First-principles data

formula; space group; functional; ρ_calc [g/cm3]; E_hull (compound itself excluded from the hull) [meV per atom]; cohesion energy [eV per atom]
Cs2PbP2; Ibam; DFT-r2SCAN; 4.51; 185; 2.54